First-principles data

(001)-oriented SrTiO3/BaTiO3 perovskite superlattice, 1 and 1 cation planes in turn, stress-free, space group Cm by r2SCAN+rVV10 (remark: not checked against measurements) -> effective coordination number of Ba 11.9, largest displacement of Ba from its ideal site 0.07 Å, mean bond length of Ti 1.954 Å, shortest bond of Ti 1.863 Å, effective coordination number of Ti 5.6, largest displacement of Ti from its ideal site 0.16 Å
polar Pca2₁ phase of HfO2 with 3.12 cat.% Ba and compensating vacancies on 1.56% of O sites, (111) film, -3% epitaxial strain, one Hf31BaO63 SQS supercell by r2SCAN+rVV10 -> effective coordination number of Ba 6.8, mean bond length of Ba 2.563 Å, effective coordination number of Hf 6.6, mean bond length of Hf 2.107 Å, effective coordination number of O 3.3, mean bond length of O 2.107 Å
Hf0.5Zr0.5O2 in the tetragonal P42/nmc structure with Ba replacing 3.12% of the cations, charge-balanced by vacancies on 1.56% of the O sites, epitaxial constraint: polar phase (001), biaxial strain -3%, orientation of lowest energy for this phase, 1 SQS, Zr16Hf15BaO63 by r2SCAN+rVV10 (remark: the tetragonal cell is distorted, and is tetragonal only on average) -> effective coordination number of Ba 8.2, mean bond length of Ba 2.614 Å, effective coordination number of Hf 6.5, mean bond length of Hf 2.112 Å, effective coordination number of Zr 6.5, mean bond length of Zr 2.126 Å
P21/c monoclinic phase of ZrO2 with Ba dopants at 6.25% of cation sites and charge-neutralizing O vacancies at 3.12% of sites, epitaxial constraint: polar phase (001), biaxial strain 0%, orientation of lowest energy for this phase, 1 SQS, Zr30Ba2O62 by r2SCAN+rVV10 -> effective coordination number of Ba 5.9, mean bond length of Ba 2.579 Å, effective coordination number of Zr 6.5, mean bond length of Zr 2.137 Å, effective coordination number of O 3.2, mean bond length of O 2.138 Å
ZrO2 in the tetragonal P42/nmc structure with Ba replacing 3.12% of the cations, charge-balanced by vacancies on 1.56% of the O sites, epitaxial constraint: polar phase (111), biaxial strain -1%, orientation of lowest energy for this phase, 1 SQS, Zr31BaO63 by r2SCAN+rVV10 -> effective coordination number of Ba 7.4, mean bond length of Ba 2.582 Å, effective coordination number of Zr 6.5, mean bond length of Zr 2.148 Å, effective coordination number of O 3.3, mean bond length of O 2.151 Å
tetragonal (P42/nmc) HfO2 with Ba on 9.38% of the cation sites and compensating vacancies on 4.69% of the O sites, stress-free, one quasi-random Hf29Ba3O61 cell by r2SCAN+rVV10 (remark: the tetragonal cell is distorted, and is tetragonal only on average) -> effective coordination number of Ba 7.6, mean bond length of Ba 2.608 Å, effective coordination number of Hf 6.5, mean bond length of Hf 2.130 Å, effective coordination number of O 3.2, mean bond length of O 2.136 Å
polar orthorhombic (Pca21) Hf0.5Zr0.5O2 with Ba on 6.25% of the cation sites and compensating vacancies on 3.12% of the O sites, (111) film at -2% biaxial strain, one quasi-random Hf15Zr15Ba2O62 cell by r2SCAN+rVV10 -> effective coordination number of Ba 6.8, mean bond length of Ba 2.591 Å, effective coordination number of Hf 6.6, mean bond length of Hf 2.112 Å, effective coordination number of Zr 6.4, mean bond length of Zr 2.125 Å
P21/c monoclinic phase of HfO2 with Ba dopants at 6.25% of cation sites and charge-neutralizing O vacancies at 3.12% of sites, epitaxial constraint: polar phase (001), biaxial strain 0%, orientation of lowest energy for this phase, 1 SQS, Hf30Ba2O62 by r2SCAN+rVV10 -> effective coordination number of Ba 6.0, mean bond length of Ba 2.568 Å, effective coordination number of Hf 6.4, mean bond length of Hf 2.118 Å, effective coordination number of O 3.2, mean bond length of O 2.123 Å
orthorhombic antipolar Hf0.5Zr0.5O2 (space group No. 61, Pbca) containing barium on 9.38% of its cation sites and charge-balancing oxygen vacancies on 4.69% of its O sites, unstressed, disorder represented by a single Zr15Hf14Ba3O61 quasirandom cell by r2SCAN+rVV10 -> effective coordination number of Ba 6.9, mean bond length of Ba 2.601 Å, effective coordination number of Hf 6.4, mean bond length of Hf 2.121 Å, effective coordination number of Zr 6.3, mean bond length of Zr 2.138 Å